Within r2SCAN meta-GGA, Rh5Ir4 (I4/mmm) is found to have an a of 8.104 Å, a unit cell dimension c of 3.819 Å, a ρ of 17.00 g/cm3, a nearest-neighbor distance averaged over all atoms of 2.679 Å and a shortest interatomic distance d_min of 2.661 Å.

BaPbHf2O6 (Amm2) was studied in rVV10, where its theoretical maximum gap around the Fermi energy equals 3.642 eV and its theoretical energy gap between occupied and unoccupied states equals 3.642 eV.

Within HSE06 hybrid DFT, an arsenic substitutional on oxygen (As(O)) in Ga2ZnO4 spinel (1 in 16) is found to have a theoretical maximum gap around the Fermi energy of 1.098 eV and a theoretical energy gap between occupied and unoccupied states of 0.000 eV.

Within HSE06 hybrid DFT, Ti4Cd3MgN8 (P1) is found to have a heat of formation of -0.95 eV atom⁻¹.

CuPd2Sc3(110) (P4/mmm) (9.2 Å film) was studied in optB86b-vdW, where its work function φ equals 3.68 eV.

The (110) surface of LaYGa2 (P4/mmm) (15.3 Å film) was studied in DFT (PBEsol), where its work function φ equals 3.20 eV.

Within r2SCAN meta-GGA, IrCr(11-20) (P-6m2) (9.3 Å film) (remark: doubtful: the cells may be in different spin or electronic states, so their differences needn't come from the stated change) is found to have a nearest-neighbor distance averaged over all atoms of 2.446 Å, a film thickness (nucleus to nucleus) of 7.885 Å and a shortest interatomic distance d_min of 2.311 Å.

Within r²SCAN+rVV10, Sc6GeS5 (C2/m) is found to have a DOS within ~0.4 eV of E_F of 0.435 states/eV per atom.

Al3Zn4CuLa2 (P-4m2) was studied in optB86b-vdW, where its DOS within ~0.4 eV of E_F equals 0.500 states/eV per atom.

PdFr2H6(110) (Fm-3m) (9.6 Å film) was studied in HSE06 hybrid DFT, where its theoretical electronic band gap equals 4.27 eV.

Within r2SCAN meta-GGA, a slab cut parallel to the (0001) plane of PdCo3 (about 8 Å thick) is found to have a DOS within ~0.2 eV of E_F of 0.615 states/eV per atom, a spin polarisation of the electronic states near the Fermi level of -61.89 % and a maximum site-projected spin moment of 2.053 μB.

Within r2SCAN meta-GGA, an antimony substitutional on titanium (Sb(Ti)) in antiferrodistortive TiSrO3 (1 in 8) is found to have an a of 5.531 Å, a unit cell dimension c of 7.879 Å, a mean dopant-site bond length (CN = 6) of 1.962 Å and a per-atom volume change ΔV/V_0 of 1.121 %.

A neutral bromine vacancy (V(Br)) (next to 1 I) in KIBr6 (P-1) (24-atom cell, from the pure elements) was studied in HSE06 hybrid DFT (remark: doubtful: it includes the strain energy of another functional's geometry), where its defect formation energy equals 0.74 eV.

Within r²SCAN+D3(BJ), a sheet of Zr2TiPdTe8 is found to have a theoretical energy gap between occupied and unoccupied states of 0.000 eV.

Co2SrGeN(100) (Cmcm) (3.9 Å film) was studied in r²SCAN+rVV10, where its work function φ equals 3.28 eV.

theta-Al2O3 was studied in r2SCAN meta-GGA, where its heat of formation equals -3.35 eV atom⁻¹. As measured, Al2O3 (hexagonal, R-3c) has a formation enthalpy of -1675 kJ/mol (298.15 K).

Au2ScMg(110) (Fm-3m) (11.7 Å film) was studied in r²SCAN+SOC (remark: doubtful: it includes the strain energy of another functional's geometry), where its γ_surf equals 1.14 J/m2.

A neutral copper vacancy (V(Cu)) in Al2CuLiSe4 (I-42m) (32-atom cell) was studied in r2SCAN meta-GGA, where its average displacement of first-nearest-neighbor atoms away from the defect site equals -0.075 Å and its displacement d_max of the most displaced host atom equals 0.090 Å.

Within HSE06 hybrid DFT, Sc5PS4 (Immm) (remark: doubtful: it includes the strain energy of another functional's geometry) is found to have a heat of formation of -2.00 eV atom⁻¹.

C14 LuMg2(10-10) (10.2 Å film) was studied in r2SCAN meta-GGA, where its nearest-neighbor distance averaged over all atoms equals 3.072 Å, its film thickness (nucleus to nucleus) equals 9.009 Å and its shortest interatomic distance d_min equals 2.850 Å.

A magnesium substitutional on silver (Mg(Ag)) in AgCrY2C (P4/mmm) (1 in 6) was studied in r2SCAN meta-GGA, where its DOS within ~0.4 eV of E_F equals 0.409 states/eV per atom, its spin polarisation of the electronic states near the Fermi level equals -7.78 %, its total spin moment per cell equals 15.12 μB and its maximum site-projected spin moment equals 2.502 μB.

LaLu7Si8O28 (P1) was studied in HSE06 hybrid DFT (remark: doubtful: it includes the strain energy of another functional's geometry), where its energy of mixing ΔE_mix (reference states: Lu2Si2O7 and La2Si2O7, both in space group P43212) equals 9.622 meV/atom.

Within r2SCAN meta-GGA, an antimony substitutional on tin (Sb(Sn)) in SnIn2ZnO6 (R3) (1 in 7) is found to have an a of 5.409 Å, a unit cell dimension c of 14.34 Å, a mean dopant-site bond length (CN = 6) of 2.024 Å and a per-atom volume change ΔV/V_0 of 0.513 %.

A neutral chlorine vacancy (V(Cl)) in CdSrCs2Cl6 (Fm-3m) (30-atom cell) was studied in r2SCAN meta-GGA, where its average displacement of first-nearest-neighbor atoms away from the defect site equals -0.263 Å and its displacement d_max of the most displaced host atom equals 0.624 Å.